Computed values

CoSi2 (space group #225), Cr hopping between interstitial positions
functional: PBEsol on r²SCAN geometries
μ(Cr) in the lowest-energy state: 1.11 μB

unmodified MgO (100) surface, ordered monolayer of the thiol C10H5F17S (R-SH → RS* + H*, R = 1H,1H,2H,2H-perfluorodecyl, H* on a surface anion), 3.25 molecules/nm², 2 per cell
functional: optB88-vdW on rev-vdW-DF2 geometries
remark: not checked against measurements; protons moved, so the layer isn't quite the equation's product
energy of reaction per attached molecule starting from the unfunctionalised substrate and the gas (negative if downhill): -1.64 eV

initially bare NiSi(010), in the setting Pnma, whose b is the shortest axis, after adsorbing 28.3 O per nm², 1.13 nm² cell
functional: RPBE//r²SCAN+rVV10
remark: a rebuilt layer, which a real surface needn't reach; r2SCAN+rVV10's magnetism here may be an artefact; the starting surface has a lower form
WF: 4.43 eV
modification-induced work function change, ΔΦ: -0.12 eV

TiSi2 (space group Cmcm), B migration by the interstitial mechanism, on the way B takes a site of Si and pushes that atom out, at the highest saddle for diffusion within the (010) plane, B next to 3 Si and 3 Ti, host Si displaced off the lattice sites
functional: r2SCAN meta-GGA
q_Bader(B): -1.84 e
Bader atomic volume of boron: 12.0 Å^3

In_Si substitutional defect near the amorphous SiO2–amorphous InGaZnO4 interface, model 2, within a-SiO2, 1.6 Å beyond interface 1, first shell of 4 O
functional: HSE06 hybrid DFT
remark: one site in one model
total spin magnetic moment (q = -1): 0.00 μB
length of the shortest bond formed by the In atom, with O, charge state -1: 1.978 Å
IAO atomic charge of In for the defect in charge state -1: 1.36 e

SiHCl3(a) → SiHCl2(a) + Cl(a) on Si-terminated TaSi2(10-12) predosed to a coverage of 15.7 F atoms/nm², supercell area of 1.53 nm²
functional: optB88-vdW//rev-vdW-DF2
remark: the same calculation in rev-vdW-DF2 missed its lab check on clean surfaces' barriers; the layer has a lower arrangement that the search missed; the surface itself rearranges; counts from the reactant's rearranged layer; the top may be too high, as its layer is in a higher form than the reactant's; the search may have missed a lower arrangement of the layer; may include a further rebuilding of the surface; further bonds break past the saddle
apparent activation energy relative to the gas-phase reactant: 2.06 eV

amorphous In-Ga oxide (In:Ga = 1:5), Ga atom (with a share of the trapped electrons; neighbours O at 1.84, 1.86 and 1.92 Å; nearest metal Ga at 2.42 Å; 2.21 Å from the defect) at an O vacancy (charge 0; the missing O was bonded to 3 Ga; nearest metals Ga at 1.7 Å, Ga at 2.2 Å, Ga at 2.2 Å, Ga at 3.4 Å and Ga at 3.5 Å)
functional: r2SCAN meta-GGA
remark: a learned potential made the glass; includes a lasting rearrangement of the glass
change in s-orbital occupation in the atomic sphere relative to the same atom in the defect-free structure: 0.16

Si, (B_Si–Si_i) defect complex, spin state with total moment 0 μB for defect charge +1 and 1 μB for defect charge 0
functional: HISS
remark: one charge is never the lowest (negative U); such values missed their lab check
reorganization energy in charge state +1, from the optimized geometry of charge state 0: 0.74 eV
SHR in charge state +1, from the geometry of charge state 0: 26
ħω_eff, charge state q = +1, along the +1/0 configuration coordinate: 28 meV
ħω_eff, charge state q = 0, along the +1/0 configuration coordinate: 23 meV
luminescence band width at 0 K for capture of a hole by the defect with charge 0: 0.17 eV